DFT results

Q: What does r2SCAN give for TiZr2Si2 (P4/mbm, #127)?
A: The maximum local magnetic moment is 0.78 μB, the μ_0M is 0.00 T, the absolute DOS spin polarization at E_F is 0.00 % and the ferromagnetic stabilization energy relative to the lowest competing magnetic order is -31 meV per magnetic atom.

Q: What does r2SCAN give for Ni5Fe4 (I4/mmm, #139)?
A: The maximum local magnetic moment is 2.96 μB, the μ_0M is 1.73 T, the absolute DOS spin polarization at E_F is 56 % and the ferromagnetic stabilization energy relative to the lowest competing magnetic order is 17 meV per magnetic atom.